PrBe13 (Fm-3c): calculated and measured properties

### Density
| source | value | notes |
|---|---|---|
| expt. | 3.076 g/cm³ | X-ray density |
| r2SCAN meta-GGA | 3.1 g/cm³ | calculated |